Computed values

According to r2SCAN+rVV10, orthorhombic Sc2TeS2 [Immm] has an αa (300 K) of 7.5 ×10⁻⁶ K⁻¹, an αb (300 K) of 5.2 ×10⁻⁶ K⁻¹ and an axial thermal expansivity αc at room temperature of 13.5 ×10⁻⁶ K⁻¹.

According to r2SCAN, cubic Ba6Ni25S27 [Pm-3m] (remark: metallic, and in good metals electrons carry most of the heat) has a B/G of 3.86, a longitudinal sound velocity of 4.22 km/s, a shear wave velocity of 1.85 km/s, an average sound speed v_avg of 2.09 km/s, a T_Debye of 241 K and a κph,min of 0.66 W m-1 K-1.

At the r2SCAN level, La5ZnGe2 [I4/mcm] shows an electric field gradient Vzz at Zn of 0.96 ×10²¹ V/m², a Zn-site field-gradient asymmetry parameter of 0.00, a magnitude of CQ(Zn) of 2.83 MHz, a position of the highest-frequency peak in the zinc NQR spectrum of 0.848 MHz, an electric field gradient Vzz at Ge of 8.93 ×10²¹ V/m² and a Ge-site field-gradient asymmetry parameter of 0.32.

According to r2SCAN+rVV10 with HSE06 band edges, Fm-3m Cu(111) on Pnma SnS(100) (remark: this method failed a lab check: a barrier's change between two metals on one substrate) has an n-SBH of 0.31 eV.

At the r2SCAN level, hexagonal Bi2Ge3O9 [P6_3/m] (300 K) shows a κ_lat (a axis) of 1.2 W m-1 K-1, a lattice thermal conductivity along the b axis of 1.2 W m-1 K-1 and a c-axis phonon thermal conductivity kph of 1.1 W m-1 K-1.

According to DD-RSH-CAM, Se vacancy in KCu2NbSe4 [Ama2] (site 4b at 0.25 0.29 0.49) (remark: further charges may be stable) has an ε(1+/0) − Ev of 1.33 eV, an Ec − ε(1+/0) of 1.40 eV, an ε(0/1-) − Ev of 2.59 eV and an Ec − ε(0/1-) of 0.14 eV.

At the r2SCAN with HSE06 band edges level, antisite Ba on the Au sublattice in tetragonal BaSr4Au2O8 [I4/mmm] (defect formation energy minimized over growth conditions) (remark: further charges may be stable) shows a midgap formation energy of 3.74 eV.

At the r2SCAN+U level, monoclinic Zn2VO4 [C2/m] shows an rms displacement of O along the a axis at 298 K of 0.093 Å, an rms displacement of O along the b axis at 298 K of 0.079 Å and an rms thermal displacement of O atoms parallel to c at 298 K of 0.082 Å.

At the r2SCAN level, the 193Ir Mössbauer resonance in monoclinic Sr3Ni4Ir2 [C2/m] shows a quadrupole splitting (QS) at the Ir site of 1.88 mm/s, an electric field gradient Vzz at Ir of 12.2 ×10²¹ V/m² and an Ir-site field-gradient asymmetry parameter of 0.09.

At the r2SCAN + SOC level, orthorhombic LuFeO3 shows a magnetic anisotropy energy density of 0.16 MJ/m³ and a MCA energy of 0.056 meV per magnetic atom.

At the r2SCAN + SOC level, monoclinic Fe5Co2 [C2/m] shows a magnetic anisotropy energy density of 0.18 MJ/m³, a MCA energy of 0.013 meV per magnetic atom, an anisotropy field of 0.19 T and an upper limit of the energy product of 341 kJ/m³.

At the r2SCAN level, the 197Au Mössbauer spectrum of Sr2Ag4AuGa3 [P-4m2] shows a quadrupole splitting (QS) at the Au site of 0.71 mm/s, an electric field gradient Vzz at Au of 6.68 ×10²¹ V/m² and an Au-site field-gradient asymmetry parameter of 0.00.

According to r2SCAN, orthorhombic CaCuPuS3 [Cmcm] has an average atomic basin volume of calcium from Bader analysis of 14.1 Å^3, an average atomic basin volume of copper from Bader analysis of 13.1 Å^3, an average atomic basin volume of plutonium from Bader analysis of 19.8 Å^3 and an average atomic basin volume of sulfur from Bader analysis of 27.3 Å^3.

According to r2SCAN, the O vacancy adjacent to a substitutional N impurity at the O site in low quartz (SiO2) (remark: N_O–v_O(+2) is lower with its parts further apart; a lower state of N_O–v_O(+2) may be missing; N_O–v_O(+2) may not be converged; N_O–v_O(+1) is lower with its parts further apart) has an ε(2+/1+) − Ev of 0.44 eV.

At the HSE06 + SOC level, holes in zircon-type LuVO4 [I41/amd] shows a Seebeck coefficient S at room temperature and doping concentration 1e+18 cm⁻³ of 715 uV/K, a Seebeck coefficient S at room temperature and doping concentration 1e+19 cm⁻³ of 517 uV/K, a Seebeck coefficient S at room temperature and doping concentration 1e+20 cm⁻³ of 320 uV/K and a Seebeck coefficient S at room temperature and doping concentration 1e+21 cm⁻³ of 140 uV/K.

At the r2SCAN+rVV10 level, rhombohedral Cs3HgI3 [R-3] shows an electric field gradient Vzz at Hg of 1.36 ×10²¹ V/m² and a Hg-site field-gradient asymmetry parameter of 0.00.

According to HSE06 + SOC, hole transport in trigonal Sr2CaTe3 [P-3m1] has a Seebeck coefficient S at room temperature and doping concentration 1e+18 cm⁻³ of 452 uV/K, a Seebeck coefficient S at room temperature and doping concentration 1e+19 cm⁻³ of 259 uV/K, a Seebeck coefficient S at room temperature and doping concentration 1e+20 cm⁻³ of 97 uV/K and a Seebeck coefficient S at room temperature and doping concentration 1e+21 cm⁻³ of 21 uV/K.

At the r2SCAN level, La4Ir2Cu [C2/m] shows an electric field gradient Vzz at Ir of -31.8 ×10²¹ V/m², an Ir-site field-gradient asymmetry parameter of 0.23, a magnitude of CQ(Ir) of 627 MHz and a position of the highest-frequency peak in the iridium NQR spectrum of 316 MHz.

At the HSE06 + SOC level, cubic K2PtBr6 [Fm-3m] shows an intrinsic Seebeck coefficient at 900 K of -689 uV/K.

At the r2SCAN + SOC level, cubic Mn3GaN [Pm-3m] shows a Mn orbital moment for magnetization along the c axis of 0.010 Bohr magnetons, a Ga orbital moment for magnetization along the c axis of -0.001 Bohr magnetons, a mL(Mn) with spins along the a direction of 0.008 Bohr magnetons and a mL(Ga) with spins along the a direction of -0.002 Bohr magnetons.

At the r2SCAN+rVV10 with HSE06 band edges level, the SrTiO3(110)/BiAlO3(11-20) interface (remark: this method missed its lab check) shows an Ec(SrTiO3) - Ec(BiAlO3) of -0.29 eV.

According to r2SCAN, YIrIn4 [Cmcm] has an electric field gradient Vzz at Ir of 9.29 ×10²¹ V/m², an Ir-site field-gradient asymmetry parameter of 0.23, a magnitude of CQ(Ir) of 183 MHz and a position of the highest-frequency peak in the iridium NQR spectrum of 92.5 MHz.

Experimentally, TiC (Fm-3m) has a formation enthalpy of -184.5 kJ/mol (298 K). According to r2SCANh, rock-salt TiC [Fm-3m] has a formation energy of -1.01 eV per atom.

According to HSE06 + SOC, holes in SrBi2Ta2O9 [I4/mmm] has a Seebeck coefficient S at room temperature and doping concentration 1e+18 cm⁻³ of 732 uV/K, a Seebeck coefficient S at room temperature and doping concentration 1e+19 cm⁻³ of 534 uV/K, a Seebeck coefficient S at room temperature and doping concentration 1e+20 cm⁻³ of 337 uV/K and a Seebeck coefficient S at room temperature and doping concentration 1e+21 cm⁻³ of 150 uV/K.